DFT results

Co7Fe (Pmm2, No. 25) | DFT (LDA) | theoretical band gap: 0.0 eV
GaIn2ScN4 (P3m1, No. 156) | PBEsol0 | theoretical band gap: 2.2 eV
arsenopyrite (FeAsS), shear strain of +6.75% between the [100] and [010] directions | DFT-PBE | theoretical band gap: 0.7 eV [measured: unstrained FeAsS (P21/c): band gap 0.78 eV]
NbRuO4 (Cmmm, No. 65), shear strain of +4.5% between the [100] and [001] directions | DFT-PBE | theoretical band gap: 0.0 eV
wurtzite SiGe (P6_3mc, No. 186), [1-100] axis strained uniaxially by -2% | HSE06@PBE | theoretical band gap: 0.7 eV [measured: Si0.5Ge0.5 (alloy, amorphous): optical gap 1.45 eV (film, hydrogenated a-Si,Ge:H, about 50 at.% Ge, glow discharge, Tauc plot)]
HgCd2Mg2S5 (R3m, No. 160), [0001] axis strained uniaxially by -2.25% | DFT-PBE | theoretical band gap: 1.0 eV
In2SeS (P-6m2, No. 187), ordering with P-6m2 symmetry, 0% of pairs unlike | PBEsol0 | theoretical band gap: 1.8 eV
NbRuBa2O6 (P4/mmm, No. 123), (001) in-plane biaxial strain of +1% | DFT-r2SCAN | theoretical band gap: 0.0 eV
Co5MgO6 (P3m1, No. 156), at 8 GPa | vdW-DF-C09 | theoretical band gap: 0.0 eV
Hg3SeTe2 (C222, No. 21) | HSE06+D3(BJ) | theoretical band gap: 0.0 eV
3R-InCuO2, (0001) in-plane biaxial strain of +2.25% | PBE0 | theoretical band gap: 2.2 eV
ZrHfN2F2 (P-4m2, No. 115), [110] axis strained uniaxially by +1% | GW (G₀W₀@PBE) | theoretical band gap: 4.7 eV